Computed values

According to rVV10, monoclinic C$_{4}$O$_{6}$ (P2$_{1}$/c) has a mass per unit volume of 2.148 g/cm³, a ⟨d$_{NN}$⟩ of 1.290 Å, a length of lattice vector a of 4.725 Å, a length of lattice vector b of 5.836 Å, a lattice parameter c of 9.073 Å and a β (conventional cell) of 117.1 degrees.
According to r²SCAN, tetragonal Ti$_{4}$VIn$_{3}$ (I4/mmm) has a mass per unit volume of 6.812 g/cm³, a ⟨d$_{NN}$⟩ of 2.809 Å, a length of lattice vector a of 4.580 Å, a lattice parameter c of 13.64 Å and an average distance from the In site to its first coordination shell of 3.019 Å.
According to r²SCAN, orthorhombic SrTi$_{2}$O$_{4}$ (Cmcm) has a mass per unit volume of 5.137 g/cm³, a ⟨d$_{NN}$⟩ of 2.075 Å, a length of lattice vector a of 3.194 Å, a length of lattice vector b of 9.800 Å, a lattice parameter c of 10.22 Å and a mean distance d$_{avg}$ of the 6 nearest atoms from the Sr site of 2.492 Å.
At the GGA-PBEsol level, monoclinic Ce$_{2}$Ru$_{2}$Al$_{2}$C (C2/m) shows a mass per unit volume of 7.137 g/cm³, a ⟨d$_{NN}$⟩ of 2.274 Å, a length of lattice vector a of 10.77 Å, a length of lattice vector b of 4.240 Å, a lattice parameter c of 7.089 Å and a β (conventional cell) of 128.0 degrees.